Simulation summary

MS1 run on HfPtCuIn (F-43m, no. 216) finished: density of states within about 0.2 eV of the Fermi energy = 0.350 states/eV per atom, average vF = 4.766 10⁵ m/s